DFT results

AsCl2CsSr2 in P-6m2, hexagonal, [0001], [1-100] shear strain component = +1.5% by DFT-PBEsol → average nearest-neighbor distance 3.157 Å, shortest Cs nearest-neighbour distance 3.366 Å, longest Cs bond length in the first coordination shell 3.419 Å
La2SO6 in C2/c, +1.6% biaxial strain in the (010) plane, other dimensions held by DFT-PBE → strain energy 4.186 meV per atom, mean biaxial stress (tension positive) 3.315 GPa
NiCuSnBi intermetallic in Pmm2, orthorhombic by PET-OMat-S (machine-learned potential) (remark: without LO-TO splitting) → top zone-centre optical mode 241 cm-1
ordered AlP0.5As0.5 in P-4m2, tetragonal by TPSS (remark: doubtful: it includes the strain energy of another functional's geometry) → relative energy E_rel (reference: R3m ordering) -1.506 meV per atom